Q: What does SevenNet-l3i5 (machine-learned potential) give for a (10-10)-oriented hcp Sr surface (film thickness 10.8 Å)?
A: The surface energy is 0.1 J/m2.

Q: What does HSE06+D3(BJ) give for a (11-20)-oriented Al4P3As surface [R3m] (film thickness 7.9 Å)?
A: The electron affinity is 4.1 eV.

Q: What does DFT (PBEsol) give for TiGeO4 [Cmmm]?
A: The computed smallest direct gap is 1.248 eV.

Task: estimate the MACE-MPA-0 (machine-learned potential) result for Ag3PS4 [Pmn21].
Answer: formation energy -0.2 eV/atom

Task: estimate the DFT (r2SCAN) result for a vanadium-on-Ti substitution in TiSi2TaC4 [P3m1] (1/4 substitution) (remark: doubtful: the average over energy may be far from the value at the Fermi level itself, and can even change the other way).
Answer: density of states within about 0.4 eV of the Fermi level 0.234 states/eV per atom

Q: What does DFT (PBEsol) give for the (001) surface of SnGeSi [C2/m] (5.3 Å film, hydrogen-capped)?
A: The electron affinity is 3.8 eV.

Task: estimate the DFT (r2SCAN) result for a (100)-oriented CoVB2 surface [I-4m2] (film thickness 5.9 Å).
Answer: surface energy 3.9 J/m2

Task: estimate the DFT (r2SCAN) result for a (010)-oriented RuWO4 surface [Cmmm] (film thickness 10.2 Å).
Answer: density of states within about 0.2 eV of the Fermi level 0.382 states/eV per atom

Q: What does DFT (PBEsol) give for O_i⁰ in NbScC2 [R-3m] (cell size N_atoms = 28)?
A: The largest shift of a host atom is 0.139 Å.

Task: estimate the vdW-DF result for Ga_P⁰ (next to 3 Al and 1 Ga) in AlGaNP [P3m1] (+0.8% biaxial (0001) strain, 32-atom supercell, elemental reference states) (remark: doubtful: it includes the strain energy of another functional's geometry).
Answer: formation energy 2.7 eV

Q: What does r²SCAN+SOC give for the (010) surface of W5Mo [Cmmm] (9.0 Å film) (remark: doubtful: it includes the strain energy of another functional's geometry)?
A: The surface energy is 3.5 J/m2.

Q: What does RPBE give for a (11-20)-oriented AgCo surface [P-6m2] (film thickness 6.8 Å) (remark: doubtful: it includes the strain energy of another functional's geometry)?
A: The surface energy is 1.0 J/m2.